Simulation summary

Q: What does r²SCAN+SOC give for electrons in orthorhombic Ga2Ba3N4 [Pnna]?
A: The maximum S²σ/τ at 300 K is 2.7 ×10¹⁰ W/(m K² s), the maximum S²σ/τ at 600 K is 7.2 ×10¹⁰ W/(m K² s) and the maximum S²σ/τ at 900 K is 11 ×10¹⁰ W/(m K² s).

Q: What does r²SCAN+rVV10 and HSE06 give for tetragonal protactinium(IV) bromide (PaBr4) [I4_1/amd]?
A: The position of the strongest infrared absorption band is 155 1/cm, the I_IR of the strongest band is 504 km/mol, the sum of infrared (IR) band intensities is 828 km/mol and the highest infrared-active longitudinal optical mode frequency is 213 1/cm.

Q: What does r²SCAN+SOC give for holes in Ta2PdS6 [C2/m] (remark: The undoped crystal's own electrons and holes change the coefficient by 10 μV/K or more up to 10²⁰ per cm³ at 300 K, up to 10²⁰ at 600 K and up to 10²⁰ at 900 K, and the second set's often at heavier doping and lower temperature too. Those values, of which some even have their sign reversed, hang on the overlap, and on giving electrons and holes the same relaxation time. r2SCAN can close a real gap. HSE06 gives these bands a gap of 0.32 eV)?
A: The thermoelectric power (TEP) at 300 K with doping of 1e+18 per cubic centimetre is -20 uV/K, the thermoelectric power (TEP) at 300 K with doping of 1e+19 per cubic centimetre is -12 uV/K, the thermoelectric power (TEP) at 300 K with doping of 1e+20 per cubic centimetre is 55 uV/K and the thermoelectric power (TEP) at 300 K with doping of 1e+21 per cubic centimetre is 9 uV/K.

Q: What does DFT-r2SCAN give for monoclinic AlGa3N4 [Pm]?
A: The one-dimensional rms displacement of Ga atoms at 298 K is 0.057 angstrom, the one-dimensional rms displacement of Al atoms at 298 K is 0.057 angstrom and the one-dimensional rms displacement of N atoms at 298 K is 0.061 angstrom.

Q: What does DFT-r2SCAN give for monoclinic Ca2Ba3Si2N6 [C2/c]?
A: The position of the strongest infrared absorption band is 783 1/cm, the I_IR of the strongest band is 2500 km/mol, the sum of infrared (IR) band intensities is 13914 km/mol and the highest infrared-active longitudinal optical mode frequency is 868 1/cm.

Task: estimate the DFT-HSE06 result for holes in tetragonal Bi2HoO4Cl [P4/mmm].
Answer: thermoelectric power (TEP) at 300 K with doping of 1e+18 per cubic centimetre 562 uV/K, thermoelectric power (TEP) at 300 K with doping of 1e+19 per cubic centimetre 364 uV/K, thermoelectric power (TEP) at 300 K with doping of 1e+20 per cubic centimetre 178 uV/K and thermoelectric power (TEP) at 300 K with doping of 1e+21 per cubic centimetre 65 uV/K

Task: estimate the DFT-r2SCAN result for monoclinic vanadium dioxide fluoride (VO2F) [Cc] (300 K).
Answer: median speed of the phonons responsible for heat conduction along the hardest heat-flow direction 2.0 km/s and median lifetime of phonons carrying heat along the worst-conducting direction 1.9 ps

Q: What does DFT-r2SCAN give for Ba3ZnRu2O9 [P-3m1] (at 600 K)?
A: The κ_L is 2.3 W m-1 K-1, the isotopically pure lattice thermal conductivity is 2.3 W m-1 K-1, the lattice contribution to the thermal conductivity with 100 nm grains is 2.0 W m-1 K-1, the phonon thermal diffusivity D_ph is 0.77 mm²/s, the C_V/V is 3.00 MJ/(m³ K) and the heat-capacity-weighted phonon–phonon linewidth in per cent of frequency is 4.8.

Q: What does r²SCAN+SOC give for BaSrAs6 [Cm] (remark: The undoped crystal's own electrons and holes change the coefficient by 10 μV/K or more up to 10²⁰ per cm³ at 300 K, up to 10²⁰ at 600 K and up to 10²⁰ at 900 K, and the second set's often at heavier doping and lower temperature too. Those values, of which some even have their sign reversed, hang on the overlap, and on giving electrons and holes the same relaxation time. r2SCAN can close a real gap. HSE06 gives these bands a gap of 0.03 eV)?
A: The n_i at 300 K is 8.3e+19 per cm³, the n_i at 600 K is 1.1e+20 per cm³ and the n_i at 900 K is 1.5e+20 per cm³.

Task: estimate the DFT-r2SCAN result for tetragonal Zr2Sb [I4/mmm].
Answer: SC gap 0.046 meV, London penetration depth λ_L 64 nm, ξ 1400 nm, electronic specific heat coefficient γ including electron-phonon enhancement 5.9 mJ/(K² mol of formula units), total density of states at E_F (spin up + spin down) 0.59 per eV per atom and ω_p 3.7 eV

Q: What does DFT-r2SCAN give for orthorhombic PtCuPS2 [Cmc2_1]?
A: The maximum longitudinal piezoelectric stress coefficient is 0.27 C m⁻², the effective d_33 along the optimum direction is 1.8 pC/N, the maximum shear piezoelectric coefficient d is 5.2 pC/N, the magnitude of d_h is 0.2 pC/N, the piezoelectric voltage constant g_33 maximized over crystal orientation is 10.7 mV m/N and the highest electromechanical coupling constant K² (thickness mode) is 0.1 %.

Q: What does DFT-r2SCAN give for hexagonal tantalum disilicide?
A: The avg. on-site spring constant k of Ta is 294 N/m and the avg. on-site spring constant k of Si is 169 N/m.

Task: estimate the r²SCAN+SOC result for holes in monoclinic Cu2B2Se3S [C2].
Answer: thermoelectric power (TEP) at 300 K with doping of 1e+18 per cubic centimetre 437 uV/K, thermoelectric power (TEP) at 300 K with doping of 1e+19 per cubic centimetre 246 uV/K, thermoelectric power (TEP) at 300 K with doping of 1e+20 per cubic centimetre 100 uV/K and thermoelectric power (TEP) at 300 K with doping of 1e+21 per cubic centimetre 62 uV/K

Task: estimate the HSE06+SOC result for tetragonal BeCu2GeTe4 [I-4].
Answer: intrinsic a-axis conductivity per unit relaxation time (σ_a/τ) at T = 300 K 6.7e-05 ×10¹⁸ per Ω m s, intrinsic a-axis conductivity per unit relaxation time (σ_a/τ) at T = 600 K 0.029 ×10¹⁸ per Ω m s, intrinsic a-axis conductivity per unit relaxation time (σ_a/τ) at T = 900 K 0.29 ×10¹⁸ per Ω m s, σ_cc/τ at zero doping and T = 300 K 6.3e-05 ×10¹⁸ per Ω m s, σ_cc/τ at zero doping and T = 600 K 0.028 ×10¹⁸ per Ω m s and σ_cc/τ at zero doping and T = 900 K 0.28 ×10¹⁸ per Ω m s

Q: What does r²SCAN+SOC give for holes in orthorhombic Ni3Ta2S8 [Pbam] (remark: The undoped crystal's own electrons and holes change the coefficient by 10 μV/K or more up to 10¹⁹ per cm³ at 600 K and up to 10²⁰ at 900 K, and the second set's often at heavier doping and lower temperature too. Those values, of which some even have their sign reversed, hang on the gap, and on giving electrons and holes the same relaxation time. r2SCAN usually makes a gap too narrow. HSE06 gives these bands a gap of 1.08 eV)?
A: The thermoelectric power (TEP) at 900 K with doping of 1e+18 per cubic centimetre is -318 uV/K, the thermoelectric power (TEP) at 900 K with doping of 1e+19 per cubic centimetre is -130 uV/K, the thermoelectric power (TEP) at 900 K with doping of 1e+20 per cubic centimetre is 359 uV/K and the thermoelectric power (TEP) at 900 K with doping of 1e+21 per cubic centimetre is 204 uV/K.

Q: What does DFT-r2SCAN give for Ag2FeSiS4 [Pc]?
A: The cell volume per atom is 21 Å3/atom.